DFT results

Compound	Symmetry	Case	Functional	Result
Sr2NiGe	R3m	Si substituting for Ge, 1 in 7	r²SCAN	lattice constant a 4.216 Å; lattice constant c 24.62 Å; mean distance from the doped site to its 3 nearest neighbours 2.352 Å; change in volume per atom -0.470 %
Ti5Ge2Sb	No. 140	-	r²SCAN	lattice constant a 6.709 Å; lattice constant c 12.00 Å